[harmonic transition-state theory on RPBE//rev-vdW-DF2] splitting of surface-bound HCOOH into surface-bound CHOH and O on the iridium (211) surface already carrying 1.6 ethylcyclopentadienyl ligands per square nanometer, A = 1.82 nm²: log10 of the forward rate constant in s⁻¹ (200 °C) = 4.7, log10 of the forward rate constant in s⁻¹ (300 °C) = 6.1, log10 of the forward rate constant in s⁻¹ (400 °C) = 7.0, log10 of the backward rate constant in s⁻¹ (300 °C, per site at unit coverages) = -0.4
[harmonic transition-state theory on rev-vdW-DF2] reaction Ru(EtCp)(dmpd)* + O* → Ru(dmpd)* + cyclo[C(CH2CH3)(O)CHCHCHCH]* on Ru(10-15) precovered with 5.9 O per nm², 1.69 nm² cell, dmpd: 2,4-dimethylpentadienyl (remark: this method missed its lab check on clean surfaces' barriers; the layer rearranges into a higher form than its reference, and a lower one may exist; the barrier may be far too high, as the path may not begin at the reactant's lowest pose; the search may have missed a lower arrangement of the layer; the barrier may be too low, as DFT didn't follow the whole path; DFT didn't follow the whole path; the saddle is mainly another motion than the bond's breaking; may be too fast, as any rise to the separated fragments isn't counted): log10 of the forward rate constant in s⁻¹ (200 °C, per site at unit coverages) = -23.8, log10 of the forward rate constant in s⁻¹ (300 °C, per site at unit coverages) = -17.5, log10 of the forward rate constant in s⁻¹ (400 °C, per site at unit coverages) = -13.0